1. niobium ruthenium phosphide (NbRuP) [Pnma], (001) surface, 3.6 Å slab: HSE work function 4.1 eV
2. Y2Pt2Bi [P4/mbm], (100) surface, 15.8 Å film: r²SCAN work function 3.3 eV
3. Pt-Zn-In compound PtZnIn, thin film exposing the (110) face, roughly 11 Å in thickness, outermost In sites occupied by Al: MS0 (remark: doubtful: the k-mesh, or the interpolation on it, may be too coarse) work function 4.4 eV
4. praseodymium copper antimonide (PrCuSb2) [P4/nmm], (100) surface, 4.3 Å slab: PBEsol+SOC work function 3.8 eV